Simulation summary

Formula, Space group, Theory, Mixing energy relative to LaSF and LaSeF in the P-6m2 structure [meV per atom]
La2SeSF2, Imm2, vdW-DF2, 7.111